Simulation summary

We ran PBEsol on r2SCAN+rVV10 geometries on the 8-formula-unit SrTiO₃ perovskite supercell with 4 Ba substituted for Sr (one quasi-random cell, (110) film at 0% biaxial strain, space group Cc, pseudocubic axes a ≤ b) (remark: not checked against measurements; for one orientation of the dopants) and found that its mean Born effective charge of Sr along a is 2.59 e, its mean Born effective charge of Sr along b is 2.59 e, its mean Born effective charge of Sr along c is 2.58 e, its mean Born effective charge of Ba along a is 2.77 e, its mean Born effective charge of Ba along b is 2.77 e and its mean Born effective charge of Ba along c is 2.78 e.